Computed values

Ti₃W₄ [Fmmm, No. 69], ε_[001] = +0.8%, uniaxial; GGA-PBEsol; density of states within about 0.2 eV of the Fermi level 1.212 states/eV per atom
In4PO4I [C2/m]; DFT-LDA; density of states within about 0.2 eV of the Fermi level 0.358 states/eV per atom